crystal; method; remark; periphery-diffusion hopping rate per path along the foot of the step at 25 °C [s⁻¹]; periphery-diffusion hopping rate per path along the foot of the step at 100 °C [s⁻¹]; periphery-diffusion hopping rate per path along the foot of the step at 250 °C [s⁻¹]; periphery-diffusion hopping rate per path along the foot of the step at 400 °C [s⁻¹]
adsorbed Pt monomer at a type-B step (triangular microfacet) on Ti(0001); transition-state theory on PBEsol; "the same calculation in r2SCAN+rVV10 missed its lab check on barriers; only a scale, as the barrier is under 3 kT"; 2.5e+11; 3.6e+11; 5.5e+11; 6.9e+11
single Mn atom adsorbed at a close-packed step of Ir(100); transition-state theory on PBEsol with r2SCAN+rVV10's prefactor; the same calculation in r2SCAN+rVV10 missed its lab check on barriers; 49; 7800; 2.5e+06; 6.3e+07